Simulation summary

FeIn2S4 (I-42m), neutral S interstitial, 35-atom cell by HSE06 → calculated gap between filled and empty levels 1.335 eV, net spin moment of the cell 20 μB, largest spin moment on one atom 3.500 μB
kesterite copper zinc germanium sulfide (I4̄, No. 82), rhodium substitutional on germanium (Rh_Ge), 1 in every 4 substituted by HSE06 → calculated gap between filled and empty levels 0.000 eV, net spin moment of the cell 1 μB, largest spin moment on one atom 0.729 μB
K₂Cd₃SnP₄ (P1, No. 1), neutral copper at an interstitial site (Cuᵢ), simulation box of 30 atoms by OFR2 → calculated gap between filled and empty levels 0.000 eV
Nb₂AsP (P1, No. 1) by PBEsol → calculated gap between filled and empty levels 0.000 eV
InGa2AsSb2 (P3m1), Ge substituting for Ga (site 2 of 4), 1 in 12 by r²SCAN → calculated gap between filled and empty levels 0.000 eV
NbGaF₆ (P312, No. 149), molybdenum substitutional on niobium (Mo_Nb), 1 in every 6 substituted by HSE06 → calculated gap between filled and empty levels 1.257 eV, net spin moment of the cell 1 μB, largest spin moment on one atom 0.869 μB
In₇AsSb₆ (I4̄m2, No. 119), tin substitutional on indium (Sn_In) (site 2 of 4), 1 in every 14 substituted by LDA → calculated gap between filled and empty levels 0.000 eV
Mg₃Cd₂Zn₃S₈ (Pm, No. 6), gallium substitutional on magnesium (Ga_Mg) (site 3 of 3), 1 in every 6 substituted by HSE06 → calculated gap between filled and empty levels 0.000 eV
Ba₂ZnSn (P2₁/m, No. 11) by HSE06 → calculated gap between filled and empty levels 0.030 eV
InGa₇TeSe₇ (P3m1, No. 156), neutral selenium vacancy (V_Se) (site 6 of 7), simulation box of 48 atoms by LDA → calculated gap between filled and empty levels 0.121 eV
Cd₄Zn₄S₅Te₃ (P3m1, No. 156), bromine substitutional on sulfur (Br_S) (site 5 of 5), 1 in every 15 substituted by PBEsol → calculated gap between filled and empty levels 0.000 eV
tantalum phosphide (I4₁md, No. 109), bismuth substitutional on phosphorus (Bi_P), 1 in every 18 substituted by rMS-RPBEl → calculated gap between filled and empty levels 0.000 eV